First-principles data

At the r²SCAN level, defect chalcopyrite cadmium thioaluminate shows a mass per unit volume of 3.07 g/cm³, a formation energy with respect to competing phases of -41 meV/atom and an E_coh of 4.03 eV/atom. Experimentally, it has a density of 3.06 g/cm³ (thiogallate).

At the r2SCAN+U level, tetragonal Ti₂RuO₆ in P4₂/mnm shows a mass per unit volume of 5.11 g/cm³ and a formation energy with respect to competing phases of 39 meV/atom.